Calculated properties

| crystal | space group | functional | theoretical direct band gap [eV] |
|---|---|---|---|
| cubic GeTe | #225 | DFT-PBE | 0.504 |